Computed values

Mg4O16STe3 (No. 215) by r²SCAN -> volume 24 Å³/atom